{"compound": "C18H16CoN14O2", "space_group": "P-1", "method": "r2SCAN+rVV10", "3d orbital population per Co atom (occupied states)": 7.2, "Co 3d-band center vs. VBM (occupied states) [eV]": -1.83, "2p orbital population per C atom (occupied states)": 2.4, "C 2p-band center vs. VBM (occupied states) [eV]": -5.78, "2p orbital population per O atom (occupied states)": 5.0, "O 2p-band center vs. VBM (occupied states) [eV]": -5.49}